DFT results

Compound, System, Theory, Remark, Result
P63/mmc MgMoN2(10-12) on I-4 Cu2ZnGeTe4(100), -, r2SCAN+rVV10, -, work of separation 1.11 J/m²; shortest distance across 1.87 Å; interface dipole -0.19 eV
"largely disordered Hf3Ru/a-Al2O3 interface, with 2 interfacial O atoms per nm²", -, r2SCAN, a learned potential made the glass; this method failed its lab check, effective work function 3.760 eV
tetragonal MnGa (001) on top of cubic HoTe (100), -, r2SCAN+rVV10, -, work of separation 1.63 J/m²; shortest distance across 2.65 Å
trigonal SnS2 (0001) on top of cubic GaN (111)A, -, r2SCAN+rVV10 with HSE06 band edges, -, valence offset (film less substrate) 0.75 eV; conduction offset (film less substrate) 0.03 eV
cubic Ir2P (100) on hexagonal MgTe (11-20), -, r2SCAN+rVV10 with HSE06 band edges, this method failed a lab check: a barrier's change between two metals on one substrate, electron barrier 1.22 eV; hole barrier 1.90 eV
TaB on SiGe(110), -, r2SCAN, -, interface energy 1.70 J/m²
Ia-3 Lu2O3(100) on Cmcm Gd3NbO7(010), -, r2SCAN+rVV10 with HSE06 band edges, 4f levels left out, valence offset (film less substrate) -0.84 eV; conduction offset (film less substrate) 0.62 eV
Pt_Ti substitutional defect at the C54 TiSi2(311)/Si(111) interface, 1.3×10¹⁴ cm⁻², r2SCAN, another sort of site lies lower; an idealized interface; this method failed its lab check, electron barrier 0.32 eV; hole barrier 0.46 eV
film of Be on F-terminated diamond (111), -, r2SCAN with HSE06 band edges, this method failed its lab check, electron barrier 1.98 eV; hole barrier 3.32 eV
orthorhombic PdS2 (001) on top of monoclinic Ca3WO6 (001), -, r2SCAN+rVV10, -, work of separation 0.67 J/m²; shortest distance across 2.50 Å; interface dipole 0.97 eV
single-layer h-BN in contact with Pt (110), -, r2SCAN+rVV10, -, unrelaxed work of separation 0.652 J/m²; spacing 2.762 Å; work function of the contact 5.429 eV; change of vacuum level on adding the sheet -1.317 eV
Cc Cu2SiS3(010) on C2/c Bi2Ti4O11(100), -, r2SCAN+rVV10, -, work of separation 0.46 J/m²; shortest distance across 1.68 Å; interface dipole 0.98 eV
cubic Rh (100) on tetragonal BaHfN2 (001), -, r2SCAN+rVV10 with HSE06 band edges, this method failed a lab check: a barrier's change between two metals on one substrate, electron barrier 1.21 eV; hole barrier 0.93 eV
tetragonal MnGa (101) on monoclinic CaGa4O7 (100), -, r2SCAN+rVV10 with HSE06 band edges, this method failed a lab check: a barrier's change between two metals on one substrate, electron barrier 1.44 eV; hole barrier 3.05 eV
Y3Nb/a-ZrO2 interface, -, r2SCAN, a learned potential made the glass, work function of the parted electrode 3.123 eV
rhombohedral ZnGeO3 (0001) on top of trigonal TiS2 (0001), -, r2SCAN+rVV10 with HSE06 band edges, -, valence offset (film less substrate) -1.60 eV; conduction offset (film less substrate) 2.25 eV